compound; system; functional; result
polar orthorhombic HfO2 with Sn substituting for 6.25% of the cations; film constrained in plane to the (111) net of the polar phase, biaxially strained by +2%, own lowest-energy orientation, alloy modeled by one Hf30Sn2O64 SQS; r2SCAN+rVV10; "Q_Bader(Sn), mean 2.58 e; Q_Bader(Hf), mean 2.74 e; Q_Bader(O), mean -1.36 e"
ZrO2:Sn (6.25 cat%) in the monoclinic P21/c phase; film constrained in plane to the (111) net of the polar phase, biaxially strained by +2%, own lowest-energy orientation, alloy modeled by one Zr30Sn2O64 SQS; r2SCAN+rVV10; "Q_Bader(Sn), mean 2.60 e; Q_Bader(Zr), mean 2.68 e; Q_Bader(O), mean -1.34 e"